formula	space group	case	functional	remark	result
HfOTe	P6̄m2, #187	lattice parameters set to PtOTe values	LAK	doubtful: a control may not isolate what it is meant to, or may not be quite as described	DOS within ~0.2 eV of EF 0.026 states/eV per atom
Sn5Ge3	Cm	-	DFT (PBEsol)	-	DOS within ~0.2 eV of EF 0.085 states/eV per atom
Ag2Cu3NiAl2	R3m	at 3 GPa	DFT (PBE)	-	DOS within ~0.2 eV of EF 0.326 states/eV per atom
AgCuAl₂	P6̄m2, #187	biaxial ε∥ = +2%, (101̄0) plane	DFT (PBEsol)	-	DOS within ~0.2 eV of EF 0.255 states/eV per atom; E_strained − E_unstrained 7.489 meV atom⁻¹; half-trace of the in-plane stress tensor (compression negative) 3.835 GPa
Ta3Mn3Sn2	P-6m2	-	DFT (PBE)	-	DOS within ~0.2 eV of EF 0.841 states/eV per atom; spin polarization P close to the Fermi level -16.53 %; largest atomic spin magnetic moment 1.875 μB
K₂Br₃	R3̄c, #167	-	DFT (PBE)	-	DOS within ~0.2 eV of EF 1.046 states/eV per atom
ZrWN2	P-6m2	-	WC	-	DOS within ~0.2 eV of EF 0.373 states/eV per atom; mean Fermi speed 6.436 10⁵ m/s
RuFe₂Pd	P4/mmm, #123	-	SCAN	not the ground state	DOS within ~0.2 eV of EF 1.070 states/eV per atom; mean Fermi speed 2.484 10⁵ m/s; spin polarization P close to the Fermi level -46.83 %; largest atomic spin magnetic moment 3.295 μB
PtPdGeSi	P2₁/m, #11	biaxial ε∥ = -1%, (100) plane	optB88-vdW	-	DOS within ~0.2 eV of EF 0.271 states/eV per atom; E_strained − E_unstrained 1.597 meV atom⁻¹; half-trace of the in-plane stress tensor (compression negative) -1.729 GPa
Ir₂GeSi	Pmn2₁, #31	-	DFT (PBEsol)	-	DOS within ~0.2 eV of EF 0.477 states/eV per atom
TiCoNi2Al2	Amm2	at 12 GPa	MS2	-	DOS within ~0.2 eV of EF 0.580 states/eV per atom
FeCo₂Ni	Cmmm, #65	biaxial ε∥ = -1.5%, (001) plane	r2SCAN meta-GGA	-	DOS within ~0.2 eV of EF 0.797 states/eV per atom; mean Fermi speed 3.372 10⁵ m/s; spin polarization P close to the Fermi level -68.51 %; largest atomic spin magnetic moment 2.866 μB
SiHfCN	P4/mmm	-	r2SCAN meta-GGA	-	DOS within ~0.2 eV of EF 0.259 states/eV per atom; mean Fermi speed 8.736 10⁵ m/s
Zr₂TiPtSi₄	Pm, #6	biaxial ε∥ = -1%, (001) plane	DFT (PBE)	-	DOS within ~0.2 eV of EF 0.497 states/eV per atom; E_strained − E_unstrained 2.066 meV atom⁻¹; half-trace of the in-plane stress tensor (compression negative) -1.950 GPa
LiLaIn₆	P4/mmm, #123	+3% strain along the [110] axis, no transverse cell relaxation	RPBE	-	DOS within ~0.2 eV of EF 0.485 states/eV per atom
CoAgCu₄	Cm, #8	-	DFT (PBEsol)	-	DOS within ~0.2 eV of EF 0.891 states/eV per atom; spin polarization P close to the Fermi level -65.61 %; largest atomic spin magnetic moment 1.463 μB
Be₄ReGa	F4̄3m, #216	+3% strain along the [111] axis, no transverse cell relaxation	DFT (PBEsol)	-	DOS within ~0.2 eV of EF 0.526 states/eV per atom; stress along the uniaxial loading direction (positive for tension) 6.083 GPa
Li₂RuAl	F4̄3m, #216	-	DFT (PBE)	-	DOS within ~0.2 eV of EF 0.395 states/eV per atom; mean Fermi speed 5.555 10⁵ m/s
TiAgGe	I4/mmm	-	DFT (PBEsol)	-	DOS within ~0.2 eV of EF 0.391 states/eV per atom
HfNbCN	P3m1, #156	lattice parameters set to VNbCN values	DFT (PBE)	-	DOS within ~0.2 eV of EF 0.182 states/eV per atom; mean Fermi speed 5.208 10⁵ m/s; ħω_p (directional average) 3.916 eV; intraband plasma energy for polarisation parallel to the basal plane 3.390 eV; ħω_p,c 4.797 eV; ρ × λ (directional average) 19.94 10⁻¹⁶ Ω m²
ZrNbMo₂Si₄	Pmmm, #47	-	WC	-	DOS within ~0.2 eV of EF 0.570 states/eV per atom
Co₂ZrSi₂	I4/mmm, #139	-	DFT (PBEsol)	-	DOS within ~0.2 eV of EF 0.510 states/eV per atom
Ga₂NP	P3m1, #156	biaxial ε∥ = -3%, (0001) plane	DFT-LDA	-	DOS within ~0.2 eV of EF 0.099 states/eV per atom
HfTaNb₂C₄	Cmmm, #65	-	MS2	-	DOS within ~0.2 eV of EF 0.319 states/eV per atom